Calculated properties

monoclinic Zr$_{5}$TaRu$_{8}$Ga$_{2}$ in P2/m, (100)-plane biaxial strain: +1.6% by r2SCAN meta-GGA => unit cell dimension a 7.720 angstrom, b 4.572 angstrom, c-axis lattice parameter 7.930 angstrom, ρ$_{calc}$ 10.01 g/cm^3, nearest-neighbor distance averaged over all atoms 2.694 angstrom, min. Ta–1NN distance 2.672 angstrom
monoclinic Pd$_{3}$Ni$_{7}$ in C2/m by HSE03 => calculated VBM–CBM gap 0.0 eV
CuSiP2 in I-42d by HSE06 hybrid DFT => formation energy -0.1 eV per atom
C6F4Br2 in P21/c, on the lattice of C6F4I2 by rVV10 => directionally averaged hole effective mass (harmonic mean) 2.405 m_0
CsHgN3O6 in R3, -4.5% biaxial strain in the (0001) plane by HSE06 hybrid DFT => (0001) out-of-plane strain 5.076 %
Pb3HgZnS5 in R3m by mBEEF => directionally averaged hole effective mass (harmonic mean) 0.379 m_0
Ag2FeCuAs2O8 in P-4 by PET-OMat-S (machine-learned potential) (remark: doubtful: it relaxed to a cell whose proportions differ from the given one's by over 8%) => bulk modulus 50 GPa
rhombohedral Ag$_{2}$MoBr$_{6}$ in R$\bar{3}$, +1% [11$\bar{2}$0] uniaxial strain by DFT-LDA => net spin moment 0.2 μB/atom